{"compound": "ZrTa3Nb4", "space_group": "P4/mmm", "system": "Ti substituting for Zr, 1 in 4", "method": "MACE-MPA-0 (machine-learned potential)", "substitution energy [eV]": -0.15}
{"compound": "Ca₂CuP₃Pt₇", "space_group": "I4̄m2, tetragonal", "system": "Hᵢ (q = 0), 26-atom cell, from the pure elements", "method": "rev-vdW-DF2", "remark": "doubtful: it includes the strain energy of another functional's geometry", "formation energy [eV]": 0.47}